PBE0-D3(BJ) gives gaseous Ti(iPr)(OMe)3 a coordination bond length Ti-C, central atom to ligand of 2.085 Å, a coordination bond length Ti-O, central atom to ligand of 1.784 Å, an IAO atomic charge at the Ti centre of 1.43 e and a Bader charge of the central Ti atom of 2.18 e.